Co2GeS2Se(001) surface (P21, no. 4), 11.1-Å-thick slab / PBE / EA 4.90 eV
rutile-type zirconia(001) surface (P42/mnm, no. 136), 6.5-Å-thick slab / HSE06@PBE / EA 1.78 eV [experiment: ZrO2 (phase not stated): electron affinity 2.5 eV]